First-principles data

compound  symmetry  case  theory  remark  result
aqueous-phase [Ru(OH)(H$_2$O)$_5$]+  -  octahedral structure, 2S + 1 = 1  B3LYP-D4/C-PCM with 12 explicit outer waters  -  mean ruthenium–oxygen distance for coordinated OH⁻ 2.125 Å; ⟨r(Ru–OH2)⟩ 2.167 Å; average number of hydrogen bonds donated to outer-sphere water molecules 10.3; ⟨n$_{HB}$⟩ accepted from outer-shell waters 6.7
a-InGaZnO$_4$ obtained at a quenching rate of 270 K ps⁻¹  -  O atom (bonded to 2 In and 1 Ga; 1.64 Å from the defect) at interstitial H (charge -1; as a hydroxyl; nearest metals Ga at 2.5 Å, Ga at 2.6 Å, Zn at 2.6 Å, In at 2.7 Å and Ga at 2.8 Å)  DFT (r2SCAN)  such values missed their lab check; a learned potential made the glass; it may ionize in a larger cell; metals trap two of the electrons, and in HSE06 such forms are almost never as stable as charge +1; includes a lasting rearrangement of the glass  ¹⁷O quadrupole coupling C_Q (eQV_zz/h) -3.45 MHz; η (EFG) 0.72
thermal ALD of IrAl on Al/Ir-terminated IrAl(110) from Ir(EtCp)(cod), then AlH(CH3)2  -  doses: 10 Pa for 2 s then 100 Pa for 10 s, with 5 s purges, cod: 1,5-cyclooctadiene  a mean-field microkinetic model on r2SCAN+rVV10//rev-vdW-DF2 (worse than guessing on published processes)  this model missed its lab check; the model has no sink for the precursor's carbon, so any that stays limits growth; no growth of IrAl, with solid C favoured; that may be false, as this functional puts deposition too far uphill  net growth per cycle (GPC) of Al at 100 °C 0.00 atoms/nm²; net growth per cycle (GPC) of Ir at 100 °C 0.00 atoms/nm²
the aqueous conversion of [Ce(C5H7O2)(OH)(H2O)5]⁺ (dodecahedral, doublet, ligand bound by 2 carbonyl O) to [Ce(C5H7O2)(OH)(H2O)3]⁺ (octahedral, doublet, ligand bound by 2 carbonyl O)  -  balanced by liquid water; ligand, in any protonation state: acetylacetonate  ωB97M-V/SMD//B3LYP-D4 with no outer waters  not checked against measurements  standard Gibbs energy difference (products − reactants) at 25 °C -0.8 kJ mol⁻¹
cubic Mo$_3$Al  Pm$\bar{3}$n  off-center O on Mo's site  r2SCAN + defect scattering theory  not checked against measurements; another form has nearly the same energy  dρ_0/dc (c → 0) 47.8 μΩ cm per at.%
the aqueous cleavage of the Sn-O bond of Sn(OH)3-OGa(OH)2(H2O) (a cluster model of an oxide of In, Ga, Zn or Sn, such as IGZO or ITO) by HCl  -  3 further explicit waters, etchant at 1 mol/L, its parts already together, a path on which the metal first binds the new group  LC-ωPBE-D3(BJ)/SMD//B3LYP-D4  this method missed its lab check; includes the metal's uptake of water; the metal may hold too few waters; forms with a further bridge, which can be much lower, were left out  G$_{rel}$ of the product complex (25 °C, reference: infinitely separated reactants) -71.6 kJ mol⁻¹
gas-phase dissociation Pt(MeCp)Me⁻ (rearranged) → Pt(MeCp) + CH3⁻  -  -  ωB97M-V//ωB97X-D3(BJ)  not checked against measurements  D(0 K) 4.35 eV
B migration along a Σ3 [1$\bar{1}$0](112) symmetric tilt boundary of bcc-Mo  -  -  DFT (r2SCAN)  this method missed its lab check  segregation energy relative to the most stable site in bulk Mo (negative = favourable) -1.32 eV
amorphous SiO$_2$ capped with amorphous HfO$_2$  -  Si atom (bonded to 4 O at 1.58 to 1.71 Å; 2.3 Å from the defect's centre; 0.9 Å into the amorphous SiO2 from the interface) at interstitial H (charge +1; 1.7 Å into the amorphous SiO2 from the interface) in a stack  PBEsol ΔSCF on HSE06 geometries  atoms' shifts narrowly missed their lab check; one small model of the interface; the frozen core made Si's shifts 12% too large in test molecules  ΔE$_B$(Si 2p) referenced to the average line position inside the a-SiO$_2$ layer without the defect -0.06 eV; initial-state term of the Si 2p XPS chemical shift, measured from the mean peak position within the amorphous SiO$_2$ layer of the model without the defect 0.30 eV; final-state relaxation component of the silicon 2p photoemission shift from the average line inside the amorphous SiO$_2$ before the defect is introduced -0.36 eV
diamond cubic Si  Fd$\bar{3}$m  pair made of platinum at a substitutional site and an interstitial fluorine atom (Pt$_{Si}$–F$_{i}$), charge 0, spin 1/2, about Cs symmetry, nucleus: F with 2 Si at 1.72 to 1.85 Å, part of the defect, 3.04 Å from the atom with the most spin  hybrid DFT (HSE06)  sensitive to the k-mesh; rough, as it's sensitive to the k-mesh; in a test radical the isotropic part was over 25% off the all-electron value  principal value of A(¹⁹F) with the smallest magnitude -23.4 MHz; ¹⁹F hyperfine A-tensor eigenvalue with the second-largest absolute value -24.7 MHz; largest-magnitude principal value of the ¹⁹F hyperfine tensor -25.0 MHz; core-polarization contribution to the isotropic ¹⁹F hyperfine constant -0.19 MHz
formation of [Fe(C$_4$H$_5$NO$_2$)(OH)(H$_2$O)$_4$]²⁺ from [Fe(H$_2$O)$_6$]³⁺ and C$_4$H$_4$NO$_2$⁻ in aqueous solution with release of H$_2$O  -  ligand, in any protonation state: succinimidate  ωB97M-V/C-PCM//B3LYP-D4 with no outer waters  the same calculation in ωB97M-V/SMD missed its lab check  log10 K$_{assoc}$ at T = 25 °C 29.7
isolated neutral Mn–Cs atom pair  -  lowest-energy electronic solution found, vs. two non-interacting atoms  scalar-relativistic PBE0  not checked against measurements  interaction energy at a separation of 2.2 Å 2.367 eV; interaction energy at a separation of 2.4 Å 1.462 eV; interaction energy at a separation of 2.6 Å 0.910 eV; interaction energy at a separation of 2.8 Å 0.557 eV; interaction energy at a separation of 3 Å 0.343 eV; interaction energy at a separation of 3.25 Å 0.216 eV
the reaction BN* → B* + N* on Ir(211)  -  -  rev-vdW-DF2  not checked against measurements  reaction energy relative to isolated adsorbed species, without coadsorbate interactions -0.01 eV
Ir atom inserted into amorphous TiSi  -  geometry-optimized from the largest cavities, site average  RPBE on r2SCAN geometries  not checked against measurements; a learned potential made the glass  incorporation energy with respect to bulk Ir -1.34 eV
reaction Cu(cod)* → Cu* + cod* on Al-terminated θ-CuAl2(001)  -  cod: 1,5-cyclooctadiene  optB88-vdW//rev-vdW-DF2  the same calculation in rev-vdW-DF2 missed its lab check; the saddle has no imaginary mode on a rigid slab; the surface itself rearranges  E$_a$ from the adsorbed reactant 0.53 eV
interface model 2 of SiO$_2$ on Si(001)  -  Si dangling bond (backed by three Si, a model of the Pb1 centre) near the interface, 1.1 Å into the Si from interface 2, total charge +1, reaction: Si-H + H in a bond of the channel → bare Si + H2  hybrid DFT (HSE06)  one path at one site in one model; an end point may not be fully relaxed; this method missed its lab check  initial state (IS) energy with the noninteracting neutral dangling bond, H$_2$ gas molecule and Si valence-band-edge hole as the reference -0.33 eV; E(TS) w.r.t. isolated neutral DB + gas-phase H$_2$ + hole at E$_{VBM}$(Si) 0.55 eV; ΔE of the final state (reference: dangling bond alone at q = 0, free H$_2$, one hole at the Si VBM) 0.13 eV